Crystal	Case	Theory	Remark	Segregation energy from a substitutional site in bulk W (negative if bound) [eV]
Cl segregated at the Σ5 (210)[001] symmetric tilt grain boundary in bcc W	W-site substitution at the site of greatest compression, GB area per solute 0.90 nm²	r2SCAN	this method missed its lab check	-1.47